Calculated properties

| Compound | Method | Remark | Valence band discontinuity ΔE_v (positive if higher in the film) [eV] | Conduction band discontinuity ΔE_c (positive if higher in the film) [eV] | measured |
|---|---|---|---|---|---|
| F-43m AlSb(111)B on P-3m1 MgAl2C2(0001) | r2SCAN+rVV10 with HSE06 band edges | - | 0.878 | -0.0936 | - |
| Ca3PN (100)/Sr4P2O (001) | r2SCAN+rVV10 with HSE06 band edges | - | 1.47 | 1.19 | - |
| GaAs (110)/Si (100), fit 2 | r2SCAN+rVV10 with HSE06 band edges | - | -0.0975 | 0.0926 | the interface of Si with GaAs: valence band offset = 0.05 eV (Si's edge is the higher, (110) face, amorphous Si on GaAs(110), photoemission), conduction band offset = 0.19 eV (GaAs's edge is the higher, (110) face, amorphous Si on GaAs(110), photoemission) |
| Cs2HgO2 (101)/RbTmO2 (10-14) | r2SCAN+rVV10 with HSE06 band edges | 4f levels left out | -0.0923 | -1.80 | - |
| HgF2 (110)/CuBSe2 (101) | r2SCAN+rVV10 with HSE06 band edges | - | -1.88 | -1.74 | - |
| Pnma BeAl2O4(100) on P63mc BeO(10-10) | r2SCAN+rVV10 with HSE06 band edges | - | 1.23 | 0.0408 | - |
| MgI2 (0001)/cubic GeTe (100), fit 2 | r2SCAN+rVV10 with HSE06 band edges | - | -2.55 | 1.31 | - |
| GaF3 (01-12)/AlPO4 (10-10), fit 2 | r2SCAN+rVV10 with HSE06 band edges | - | -1.11 | -1.19 | - |